First-principles data

compound, symmetry, case, functional, result
Ba6NO3F2, C2/m, "(010) surface, 5.9 Å film", SevenNet-0 (machine-learned potential), surface energy per unit area 0.32 J m-2
CrIr₃(311) surface, Pm3̄m, thickness t = 6.8 Å, PBEsol, density of electronic states g(E) within roughly 0.2 eV on either side of the Fermi level 1.149 states/eV per atom; spin polarization around the Fermi energy 20.31 %; max. atomic spin moment m_s 2.487 Bohr magnetons
ordered Ni₃Si₀.₅Ge₀.₅, Fm3̄m, -, AM05, density of electronic states g(E) within roughly 0.4 eV on either side of the Fermi level 0.655 states/eV per atom
PdNiF6, R-3, "(10-10) surface, 4.3 Å film", r2SCAN+rVV10, calculated E_gap 0.00 eV
ScPtGaAl, Cmc2₁, "cadmium substitutional on aluminum, 1 out of 8", PBEsol, substitution energy E_sub 1.17 eV
In₂AlPAs₂, I4̄m2, -, TPSS, harmonic mean of the directional hole effective masses 0.139 m_e
ZrPd6Au2, C2/m, "(100) surface, 8.4 Å film", HSE06, density of electronic states g(E) within roughly 0.2 eV on either side of the Fermi level 0.251 states/eV per atom
Ba₂LaAg₅S₆, C2/m, "tellurium substitutional on sulfur (next to 5 Ag), 1 out of 12", SevenNet-l3i5+D3(BJ) (machine-learned potential), substitution energy E_sub 0.63 eV
Mn₂AlO₆(101̄0) surface, P3̄1m, thickness t = 8.1 Å, HSE06, ionization potential 6.75 eV
Ca₅Pd₄Ag(101) surface, P4/mmm, thickness t = 13.7 Å, r2SCAN, surface energy per unit area 1.18 J m-2
Zr6Ru5Pd, Immm, -, HSE06, calculated E_gap 0.00 eV
In₃AsSb₂(010) surface, Cmc2₁, thickness t = 9.3 Å, WC, WF 4.26 eV